{"compound": "HfTiO₄ (hafnium titanate)", "space_group": "I4₁/a, No. 88", "method": "r2SCAN", "cohesive energy per atom with spin-orbit coupling (SOC) [eV/atom]": 7.21}
{"compound": "La₃MgAl₂O₉", "space_group": "P-3m1, No. 164", "method": "r2SCAN", "CIELAB lightness L*": 34, "CIE 1976 a* coordinate": -4, "b* coordinate in CIELAB colour space": -6, "C* value in CIELAB color space": 7}
{"compound": "MnNi₂Au", "space_group": "I4/mmm, No. 139", "method": "r2SCAN", "magnetization M [μ_B/atom]": 1.21}
{"compound": "Sr₂LaInSe₄", "space_group": "P2/m, No. 10", "method": "r2SCAN+rVV10", "hole effective mass at 9 degrees from the direction perpendicular to the ab plane [mₑ]": 0.27, "b-axis hole effective mass [mₑ]": 0.52, "effective mass of holes at 9° to the a-axis [mₑ]": 0.97}
{"compound": "AgBi₂Se₃F", "space_group": "P2₁/m, No. 11", "method": "r2SCAN", "b-axis hole effective mass [mₑ]": 0.33, "mh* (5° from a*) [mₑ]": 0.85, "hole effective mass mh* at 5° from [001] [mₑ]": 1.5}
{"compound": "Ca₂N₂Se", "space_group": "P-1, No. 2", "method": "r2SCAN shifted to the HSE06 gap", "589 nm refractive index along an indicatrix axis inclined at 20° to b": 2.57, "589 nm refractive index for polarization 16° off the c-axis": 3.10, "refractive index at 589 nm in a direction 19° from the a axis": 4.15}
{"compound": "AgTaO₃ (silver tantalate)", "space_group": "Pnma, No. 62", "method": "HSE06", "computed direct band gap [eV]": 3.38, "computed Eg^SOC [eV]": 3.34, "computed direct gap Eg,dir with spin-orbit coupling included [eV]": 3.34}
{"compound": "ScCoRuSi₂", "space_group": "I-4m2, No. 119", "method": "r2SCAN", "Sc-3d N(EF) per eV per Sc atom": 0.53, "Co-3d N(EF) per eV per Co atom": 0.47, "Ru-4d N(EF) per eV per Ru atom": 0.36, "Si-3p N(EF) per eV per Si atom": 0.13}